{"formula": "SnPt4Mg", "sg": "I4/mmm, #139", "xc": "GGA-PBEsol", "magnetic moment [μB/atom]": 0.00}
{"formula": "LiY2AgTe4", "sg": "P3m1", "xc": "r2SCAN+rVV10", "shear elastic modulus [GPa]": 15, "modulus of elasticity in tension [GPa]": 40}
{"formula": "Ti5ZrN6", "sg": "C2/m, #12", "xc": "r²SCAN", "shear elastic modulus [GPa]": 184, "modulus of elasticity in tension [GPa]": 453}
{"formula": "Ti4PtTe8", "sg": "P-3m1, #164", "xc": "r²SCAN", "formation energy [eV/atom]": -0.73}
{"formula": "Ba4NaB3N6", "sg": "Im-3m, #229", "experiment": "density 4.61 g/cm³ (cubic, calculated from X-ray cell)", "xc": "GGA-PBEsol", "calculated density [g/cm³]": 4.75, "ΔE vs. competing phases [meV per atom]": -36}
{"formula": "Ga2Mg5La10Ge3O29", "sg": "P1, #1", "xc": "r2SCAN+U", "ΔE vs. competing phases [meV per atom]": 30}
{"formula": "Rb2Pd3S4", "sg": "Fmmm", "case": "neutral S vacancy", "xc": "r2SCAN with the RPA's correction", "RPA-corrected sulfur vacancy formation energy [eV]": 2.33}
{"formula": "TcIn14Al16SnSb32", "sg": "P-42m", "xc": "r2SCAN+rVV10", "calculated density [g/cm³]": 5.06, "ΔE vs. competing phases [meV per atom]": 61, "energy of cohesion [eV/atom]": 3.23}
{"formula": "K4BeP2", "sg": "R-3m", "xc": "r²SCAN", "shear elastic modulus [GPa]": 9, "modulus of elasticity in tension [GPa]": 23}
{"formula": "Ce8Pt2ZrO20", "sg": "C2/m", "xc": "r2SCAN+U", "shear elastic modulus [GPa]": 71, "modulus of elasticity in tension [GPa]": 188}
{"formula": "GaNi4N", "sg": "Cmmm, #65", "xc": "r²SCAN", "formation energy [eV/atom]": -0.12}
{"formula": "Ca4CdO5", "sg": "I4/m", "xc": "r²SCAN", "bulk modulus B [GPa]": 122}